r²SCAN predicts that Cl substituting for O (next to 2 Ru) in layered perovskite Sr2RuO4 (I4/mmm) (12.5% Cl) has a c-axis length of 12.82 angstrom, an average distance from the impurity site to the 2 nearest atoms of 2.320 angstrom and a per-atom volume change ΔV/V_0 of 11.48 %. PBEsol predicts that a W_{Nb} center in tetragonal NbRh (P4/mmm, #123) (25% W) has a density of electronic states g(E) within roughly 0.4 eV on either side of the Fermi level of 0.786 states/eV per atom. PBEsol predicts that tetragonal Hg3Mg4S6SnTe2 (I4mm, #107) has a volume of 22.8 Å³/atom. HSE06 predicts that a (101) slab of tetragonal AgCoZr4 (P4/mcc, #124) (8.3 Å film) has a theoretical E_gap of 0.00 eV. MS1 predicts that orthorhombic Pt2ScSi (Cmcm, #63) has a volume of 15.7 Å³/atom. GAM gives a V_{Mg}⁰ center in cubic Fe2Mg (Fd-3m, #227) (24-atom cell) a density of electronic states g(E) within roughly 0.4 eV on either side of the Fermi level of 0.962 states/eV per atom, a spin polarisation in the vicinity of the Fermi level of -64.34 %, a net magnetic moment of the simulation cell (spin only) of 42.12 Bohr magnetons and a maximum local spin moment of 2.765 Bohr magnetons. PBEsol predicts that a (100) slab of tetragonal Co3Fe5 (I4/mmm, #139) (7.9 Å film) has an E_surf of 2.79 J/m^2. SCAN+rVV10 predicts that a B_{i}⁰ center in tetragonal AlPt6Sc (P4/mmm, #123) (32-atom cell) has a density of electronic states g(E) within roughly 0.4 eV on either side of the Fermi level of 0.450 states/eV per atom. PET-OMat-S (machine-learned potential) predicts that a Ru_{Ir} center in monoclinic AlCa2GaIr2 (C2/c, #15) (1 in 8) has a substitution energy of 1.22 eV. HSE06 predicts that a Hg_{Cd} center in cubic CdMg3S4 (P-43m, #215) (1 in 8) has a theoretical largest energy gap near the Fermi level of 3.661 eV and a theoretical energy gap between occupied and unoccupied states of 3.661 eV. PBEsol gives a (110) slab of tetragonal Co2SnTi (P4/mmm, #123) (8.7 Å film) an electron work function of 4.39 eV. r2SCAN+D3(BJ)-ATM predicts that a V_{O}⁰ center (site 3 of 3) in hexagonal Ca3O5Si (P6_3mc, #186) (36-atom cell) has a theoretical largest energy gap near the Fermi level of 2.927 eV and a theoretical energy gap between occupied and unoccupied states of 2.927 eV.